Computed values

Q: What does DFT (LDA) give for the point defect Zn_Tl in Tl₂ReCl₆ (Fm-3m, no. 225) (substituted fraction x = 1/8) (remark: not the ground state; doubtful: it includes the strain energy of another functional's geometry)?
A: The substitution energy is 2.50 eV.

Task: estimate the vdW-DF2 result for the point defect P_N (site 4 of 4) in Ta₃Nb₅C₄N₄ (Cm, no. 8) (substituted fraction x = 1/12) (remark: doubtful: it includes the strain energy of another functional's geometry).
Answer: substitution energy 2.46 eV